Computed values

BaY2Se4 (space group Pnma); r2SCAN+rVV10 and r2SCAN; vibrational frequency with the highest IR intensity: 151 cm⁻¹; highest infrared intensity among the vibrational modes: 598 km/mol; total integrated IR intensity: 2132 km/mol; highest polar LO phonon frequency: 247 cm⁻¹
Ba4ZrN4 (space group P-1); r²SCAN; vibrational frequency with the highest IR intensity: 466 cm⁻¹; highest infrared intensity among the vibrational modes: 2416 km/mol; total integrated IR intensity: 10672 km/mol; highest polar LO phonon frequency: 652 cm⁻¹
SmSbO4 (space group P21/c); r²SCAN; vibrational frequency with the highest IR intensity: 353 cm⁻¹; highest infrared intensity among the vibrational modes: 718 km/mol; total integrated IR intensity: 4871 km/mol; highest polar LO phonon frequency: 784 cm⁻¹
Lu5Ru2O12 (space group C2/m); r2SCAN and PBEsol+U; vibrational frequency with the highest IR intensity: 330 cm⁻¹; highest infrared intensity among the vibrational modes: 2560 km/mol; total integrated IR intensity: 17547 km/mol; highest polar LO phonon frequency: 798 cm⁻¹
Pd3V2S8 (space group P-3m1); r2SCAN+rVV10 and r2SCAN; vibrational frequency with the highest IR intensity: 575 cm⁻¹; highest infrared intensity among the vibrational modes: 987 km/mol; total integrated IR intensity: 1177 km/mol; highest polar LO phonon frequency: 589 cm⁻¹
LaYCu2O2Se2 (space group P4mm); r²SCAN; vibrational frequency with the highest IR intensity: 332 cm⁻¹; highest infrared intensity among the vibrational modes: 2799 km/mol; total integrated IR intensity: 5301 km/mol; highest polar LO phonon frequency: 559 cm⁻¹
CsAlH4 (space group Pnma); r²SCAN; vibrational frequency with the highest IR intensity: 719 cm⁻¹; highest infrared intensity among the vibrational modes: 932 km/mol; total integrated IR intensity: 5215 km/mol; highest polar LO phonon frequency: 1807 cm⁻¹
CsHg(NO3)Cl2 (space group P63/mmc); r²SCAN; vibrational frequency with the highest IR intensity: 1349 cm⁻¹; highest infrared intensity among the vibrational modes: 1709 km/mol; total integrated IR intensity: 2083 km/mol; highest polar LO phonon frequency: 1383 cm⁻¹